Simulation summary

r²SCAN+D4 gives ThZrSb2Te2 (Imm2, No. 44) a polarization contrast in reflectance at 1064 nm of 48 points.